Calculated properties

threefold vacancy beside Ti and Sr in HfO2 at Δμ(O) = −2 eV | r²SCAN (Freysoldt) (remark: Fermi level 2 eV below the conduction edge) | formation energy E_f: 2.03 eV